Compound & Space group & Functional & Result \\
\hline
Li2ScTiO4 & Imm2 & r²SCAN+U & atomic volume 9.7 Å3/atom \\
CoNi2Zn3 & Cmmm & DFT (r2SCAN) & second-order elastic constant C$_{11}$ 240 GPa; second-order elastic constant C$_{12}$ 99.0 GPa; second-order elastic constant C$_{13}$ 143 GPa; second-order elastic constant C$_{22}$ 243 GPa; second-order elastic constant C$_{23}$ 144 GPa; second-order elastic constant C$_{33}$ 172 GPa \\
tetragonal VFeZn & I4mm & DFT (r2SCAN) & principal component of the electric field gradient at the zinc site -3.03 ×10²¹ V/m²; electric field gradient asymmetry η at the zinc nucleus 0.00; modulus of the zinc nuclear quadrupole coupling e²Qq/h 8.93 MHz; highest pure quadrupole resonance frequency of zinc 2.68 MHz \\
monoclinic Ba$_2$PH & P2$_1$/c & r²SCAN+rVV10 & electron effective mass for density of states calculations 0.82 mₑ; effective conduction band density of states (300 K) 1.9e+19 cm⁻³; energy separation to the next conduction band 0.22 eV; effective mass of holes 0.83 mₑ; m$_{dh}$* 1.1 mₑ; VB effective density of states at 300 K 3e+19 cm⁻³ \\